Task: estimate the r²SCAN+D3(BJ)-ATM+SOC result for K substituting for La (next to 3 As and 3 Se) in La8As4PSe3 (space group R-3m) (1 in 16) (remark: doubtful: it includes the strain energy of another functional's geometry).
Answer: energy of substitution 1.81 eV

Q: What does PET-OMat-S (machine-learned potential) give for a Ga atom occupying a Ge lattice site in NiCaGe (space group #129) (site fraction 1/8)?
A: The energy of substitution is 0.30 eV.

Q: What does TM give for an In atom occupying a Sn lattice site in SnIr₂LaSb (space group #67) (site fraction 1/6) (remark: doubtful: it includes the strain energy of another functional's geometry)?
A: The energy of substitution is 0.55 eV.

Q: What does DFT-r2SCAN give for a Ti atom occupying a Cr lattice site in Cr₃Zr₂Si (space group #194) (site fraction 1/18)?
A: The energy of substitution is 0.17 eV.

Q: What does DFT-r2SCAN give for a Sr atom occupying a Ca lattice site in InNi₄Ca₂Sb₃ (space group #21) (site fraction 1/6)?
A: The energy of substitution is -0.05 eV.

Q: What does PET-OMAD-S (machine-learned potential) give for a Sb atom occupying an As lattice site in Cu₃AsSe₄ (space group #215) (site fraction 1/8)?
A: The energy of substitution is -0.25 eV.

Task: estimate the PET-OMat-S (machine-learned potential) result for a Si atom occupying a B lattice site (next to 2 N) in B₅N₂P₂As (space group #119) (site fraction 1/25).
Answer: energy of substitution 0.95 eV

Task: estimate the DFT-PBEsol result for a Si atom occupying a Sb lattice site in A15 V₃Sb (site fraction 1/8).
Answer: energy of substitution -0.89 eV